Computed values

(2×2)-O/Ru(0001) with 1/4 ML of O at hcp sites, reaction Pt(MeCp)Me3 → Pt(MeCp)Me2* + Me* (dissociative adsorption), A = 1.01 nm² per surface cell by r2SCAN+rVV10 → Bader charge on the reacting Ru atom in the transition state 0.21 e, Bader charge on the reacting Pt atom in the transition state 0.52 e, Bader charge on the reacting C atom in the transition state -0.41 e